{"compound": "InGa3N4", "space_group": "Pm", "system": "-1% uniaxial strain along [010]", "method": "GFN1-xTB (tight binding)", "volume [Å³ per atom]": 14}
{"compound": "Ti2CN", "space_group": "R-3m, rhombohedral", "method": "GFN1-xTB (tight binding)", "volume [Å³ per atom]": 10}